Simulation summary

## solid W2(O2CCF3)4, molecules joined by long bonds, space group P-1, 1 formula unit per primitive cell, hypothetical packing copied from the Mo analogue
PBE0-D4//rev-vdW-DF2 results
remark: the same calculation in rev-vdW-DF2 missed its lab check on differences between like compounds; melting and decomposition are ignored; this method overstates metal-organics' vapor pressures, on average over tenfold; a very soft mode may overstate the entropy and pressure
log10 vapour pressure (Pa) at 25 °C: -2.7
log10 vapour pressure (Pa) at 50 °C: -1.0
log10 vapour pressure (Pa) at 100 °C: 1.6
log10 vapour pressure (Pa) at 150 °C: 3.6
sublimation temperature T$_{sub}$ at a vapour pressure of 1 mmHg: 384 K

## solid C8H18Cl4Si2 (SMILES CC(C)(C)[Si](Cl)(Cl)[Si](Cl)(Cl)C(C)(C)C), molecular crystal, SG P-1, 1 f.u./primitive cell
r²SCAN+rVV10//rev-vdW-DF2 results
remark: the same calculation in rev-vdW-DF2 missed its lab check on differences between like compounds; melting and decomposition are ignored
log10 vapour pressure (Pa) at 25 °C: -0.4
log10 vapour pressure (Pa) at 50 °C: 0.9
log10 vapour pressure (Pa) at 100 °C: 2.9
log10 vapour pressure (Pa) at 150 °C: 4.4
sublimation temperature T$_{sub}$ at a vapour pressure of 1 mmHg: 353 K

## solid Rh(acac)(C2H4)2, molecular crystal, SG Pnma, 4 f.u./primitive cell
rev-vdW-DF2 results
remark: this method missed its lab check on differences between like compounds; melting and decomposition are ignored; this method overstates metal-organics' vapor pressures, on average over tenfold; this functional's sublimation energies depend on the pseudopotentials
log10 vapour pressure (Pa) at 25 °C: -0.9
log10 vapour pressure (Pa) at 50 °C: 0.4
log10 vapour pressure (Pa) at 100 °C: 2.5
log10 vapour pressure (Pa) at 150 °C: 4.1
sublimation temperature T$_{sub}$ at a vapour pressure of 1 mmHg: 363 K

## solid Cu2(C10H19N2)2 (C10H19N2 has SMILES CC(C)(C)N=C1CCC(C)(C)[N-]1), 2 formula units per primitive cell of the P21/c molecular crystal
PBE0-D4//rev-vdW-DF2 results
remark: the same calculation in rev-vdW-DF2 missed its lab check on differences between like compounds; melting and decomposition are ignored; this method overstates metal-organics' vapor pressures, on average over tenfold; a very soft mode may overstate the entropy and pressure
log10 vapour pressure (Pa) at 25 °C: -5.5
log10 vapour pressure (Pa) at 200 °C: 3.0
log10 vapour pressure (Pa) at 250 °C: 4.3
log10 vapour pressure (Pa) at 300 °C: 5.4
sublimation temperature T$_{sub}$ at a vapour pressure of 1 mmHg: 447 K